{"compound": "cubic Cl6Cs2Ge", "space_group": "Fm-3m, No. 225", "method": "PBEsol", "lowest zone-center optical phonon frequency (negative if imaginary) [cm^-1]": 50.54}